Calculated properties

We ran the study of a defect (r2SCAN, against HSE06's band edges) on a Cl dopant on a N site in sinoite (Si2ON2) and found that its formation energy of the defect with the Fermi level at mid-gap, under growth conditions that favour it is 5.02 eV. When Fe at an interstitial site in ordered Sn0.5Ge0.5O2 in Cmmm is calculated with the study of a defect (r2SCAN, against HSE06's band edges), the formation energy of the defect with the Fermi level at mid-gap, under growth conditions that favour it is 0.58 eV and the interstitial formation energy at mid-gap (elemental reference) is 0.39 eV. When a (10-1)-oriented surface of Ca4GeN4 in P21/c is calculated with DFT (r2SCAN), the surface energy σ is 1.1 J/m2. We ran DFT (r2SCAN) on Al2ZnZr in P4/mmm and found that its bulk modulus K is 112 GPa.